First-principles data

reaction RhCp(CO)2* → RhCp(CO)* + CO* on Rh(100)
functional: RPBE//rev-vdW-DF2
remark: an adsorbate's ring lies on the surface, and has nearly left its metal
activation barrier from the adsorbed reactant: 0.15 eV

hydroxylated m-HfO2(-111) with terminal and bridging OH coverages of 2.3 and 2.3 nm⁻², Si atom (bonded to F and 3 C) of intact adsorbed SiMe3F, 0.76 nm⁻² coverage
functional: r2SCAN ΔSCF on r2SCAN+rVV10 geometries
remark: its lab check passed, but had no case like this; at best metastable, as a reacted form is lower
core-level Si 2p3/2 binding energy (from the vacuum level of the adsorbate-free surface, calibrated to one measured line): 107.10 eV

GaN (P63mc, hexagonal), Ga-site Sc at an a-type TED, Burgers vector 1/3⟨11-20⟩, line along [0001], glide plane (1-100), core structure: 5/7 ring, one defect per 10.4 Å of line
functional: dielectric-dependent r2SCAN hybrid on r2SCAN geometries
remark: the same calculation in r2SCAN missed its lab check in Si
binding energy to the dislocation (positive if they attract, charge 0): 1.06 eV

O diffusion along the Σ5 (310)[001] symmetric tilt grain boundary in fcc Au
functional: r²SCAN
remark: this method missed its lab check
energy of the substitutional O above the most stable state of O there: 0.13 eV
energy of the interstitial O above the most stable state of O there: 0.00 eV

reaction Mo((CH3)3CN)2(N(CH3)2)2* → Mo((CH3)3CN)(N(CH3)2)2* + (CH3)3CN* on Mo/Si-terminated tetragonal MoSi2(110)
functional: harmonic transition-state theory on optB88-vdW//rev-vdW-DF2
remark: the same calculation in rev-vdW-DF2 missed its lab check on barriers
log10 of the forward rate constant in s⁻¹ (200 °C): 6.7
log10 of the forward rate constant in s⁻¹ (300 °C): 7.7
log10 of the forward rate constant in s⁻¹ (400 °C): 8.4
log10 of the backward rate constant in s⁻¹ (300 °C, per site at unit coverages): -8.6
log10 of the reaction probability per collision from the gas (300 °C): 0.0

Al2O3 on (001)-oriented Si, Si atom (bonded to 4 Si at 2.35 to 2.37 Å; 5.6 Å from the defect's centre; 8.6 Å into the Si from the other interface) at interstitial H (charge -1; 7.4 Å into the Si from the interface) in a stack
functional: HSE
remark: one small model of the interface
intrinsic-atomic-orbital (IAO) charge of Si (ground state): 0.00 e

orthorhombic Hf0.5Zr0.5O2 (Pbcn, nonpolar) doped with 6.25 cation% Sc and 3.12 anion% Cl, unstressed, disorder represented by a single Hf15Zr15Sc2O62Cl2 quasirandom cell
functional: r2SCAN+rVV10
effective coordination number of O: 2.9
mean bond length of O: 2.088 Å
effective coordination number of Cl: 3.2
mean bond length of Cl: 2.527 Å

Cl/diamond(100), coverage 2.0 Cl nm⁻², adsorbed on the clean 2×1 reconstruction with symmetric dimers, removal of one surface atom as CCl2(g), 1.01 nm^2 surface supercell
functional: r2SCAN+rVV10
remark: not checked against measurements; an upper bound; its electronic state is in doubt; r2SCAN+rVV10's magnetism here may be an artefact
removal energy (at the easiest site found, with any ligands taken from the surface): 9.12 eV

amorphous Ga-Zn oxide (Ga:Zn = 2:1), O atom (bonded to 2 Ga and 1 Zn; 3.84 Å from the defect) at an O vacancy (charge +2; the missing O was bonded to 3 Ga; nearest metals Ga at 2.3 Å, Ga at 2.4 Å, Ga at 2.7 Å, Zn at 2.9 Å and Ga at 3.1 Å)
functional: LAK on r2SCAN geometries
remark: such values missed their lab check; a learned potential made the glass; includes a lasting rearrangement of the glass
quadrupole coupling C_Q of ¹⁷O: -4.69 MHz

Ru(acac)2(CO)2 adsorbed on Ru(10-15), acac: acetylacetonate
functional: detailed balance with unit sticking on optB88-vdW//rev-vdW-DF2
remark: the same calculation in rev-vdW-DF2 missed its lab check on binding energies; some starts fell apart, so it may be short-lived
log10 of the desorption rate constant in s⁻¹ (200 °C): -16.3
log10 of the desorption rate constant in s⁻¹ (300 °C): -9.7
log10 of the desorption rate constant in s⁻¹ (400 °C): -5.1

3R-MoS2 (R3m, rhombohedral), B interstitial
functional: r2SCAN+rVV10
Bader charge of the B atom (defect charge -2): 0.29 e

4H-CSi, F–Ge defect pair (F_C–Ge_Si), lowest formation energy configuration for each q
functional: HSE
remark: not checked against measurements
lowest principal value of the elastic dipole (positive if it expands the crystal) (charge +3, Fermi level at the valence band top): 0.7 eV
middle principal value of the elastic dipole (positive if it expands the crystal) (charge +3, Fermi level at the valence band top): 14.7 eV
highest principal value of the elastic dipole (positive if it expands the crystal) (charge +3, Fermi level at the valence band top): 16.8 eV